Computed values

ZrNi4Cd in F-43m, carbon interstitial / r2SCAN meta-GGA / binding energy for single-C insertion: -2.27 eV / volume change on inserting one C atom: 11.9 Å3 / change in total magnetic moment of the cell on adding one C atom: 0.00 Bohr magnetons
Ni3Ga2Ge in P6/mmm, carbon interstitial / r2SCAN meta-GGA / binding energy for single-C insertion: -2.84 eV / volume change on inserting one C atom: 3.5 Å3 / change in total magnetic moment of the cell on adding one C atom: 0.00 Bohr magnetons
Ni2GeSi in P2_1/m, carbon interstitial / r2SCAN meta-GGA / binding energy for single-C insertion: -3.18 eV / volume change on inserting one C atom: 10.7 Å3 / change in total magnetic moment of the cell on adding one C atom: 0.00 Bohr magnetons
MgZrNi4 in F-43m, carbon interstitial / r2SCAN meta-GGA / binding energy for single-C insertion: -1.87 eV / volume change on inserting one C atom: 11.4 Å3 / change in total magnetic moment of the cell on adding one C atom: 0.00 Bohr magnetons
Ni4GeSi in Pnma, carbon interstitial / r2SCAN meta-GGA / binding energy for single-C insertion: -2.82 eV / volume change on inserting one C atom: 1.4 Å3 / change in total magnetic moment of the cell on adding one C atom: 0.00 Bohr magnetons
AuBe5-type ZrNi5 in F-43m, carbon interstitial / r2SCAN meta-GGA / binding energy for single-C insertion: -0.80 eV / volume change on inserting one C atom: 5.8 Å3 / change in total magnetic moment of the cell on adding one C atom: -1.87 Bohr magnetons
Zr9Ta3Pd32Al14 in Cmm2, carbon interstitial / r2SCAN meta-GGA / binding energy for single-C insertion: 2.14 eV / volume change on inserting one C atom: 0.9 Å3 / change in total magnetic moment of the cell on adding one C atom: 0.00 Bohr magnetons
Heusler Ni2TiGa in Fm-3m, carbon interstitial / r2SCAN meta-GGA / binding energy for single-C insertion: -1.57 eV / volume change on inserting one C atom: 9.1 Å3 / change in total magnetic moment of the cell on adding one C atom: 0.00 Bohr magnetons
Ni3InGa2 in P6/mmm, carbon interstitial / r2SCAN meta-GGA / binding energy for single-C insertion: -2.62 eV / volume change on inserting one C atom: 10.4 Å3 / change in total magnetic moment of the cell on adding one C atom: 0.00 Bohr magnetons
YNi4Sn in Cmmm, carbon interstitial / r2SCAN meta-GGA / binding energy for single-C insertion: -0.84 eV / volume change on inserting one C atom: 10.6 Å3 / change in total magnetic moment of the cell on adding one C atom: 0.00 Bohr magnetons
Th6Pd16In7 in Fm-3m, interstitial C / r2SCAN meta-GGA / binding energy for single-C insertion: 0.91 eV / volume change on inserting one C atom: -5.9 Å3 / change in total magnetic moment of the cell on adding one C atom: 0.00 Bohr magnetons
HfNi4Cd in F-43m, carbon interstitial / r2SCAN meta-GGA / binding energy for single-C insertion: -2.14 eV / volume change on inserting one C atom: 11.7 Å3 / change in total magnetic moment of the cell on adding one C atom: 0.00 Bohr magnetons
Er16Ru3Rh3Pt42 in R3m, carbon interstitial / r2SCAN meta-GGA (remark: 4f moments left out) / binding energy for single-C insertion: 2.08 eV / volume change on inserting one C atom: 3.4 Å3 / change in total magnetic moment of the cell on adding one C atom: -2.62 Bohr magnetons
ErPt3 in Pm-3m, interstitial C / r2SCAN meta-GGA (remark: 4f moments left out) / binding energy for single-C insertion: -1.18 eV / volume change on inserting one C atom: 8.4 Å3 / change in total magnetic moment of the cell on adding one C atom: 0.00 Bohr magnetons
Pd3Zn in Pm-3m, carbon interstitial / r2SCAN meta-GGA / binding energy for single-C insertion: -0.78 eV / volume change on inserting one C atom: 10.1 Å3 / change in total magnetic moment of the cell on adding one C atom: 0.00 Bohr magnetons
Pt6B in C2/c, interstitial C / r2SCAN meta-GGA / binding energy for single-C insertion: -1.40 eV / volume change on inserting one C atom: 11.5 Å3 / change in total magnetic moment of the cell on adding one C atom: 0.00 Bohr magnetons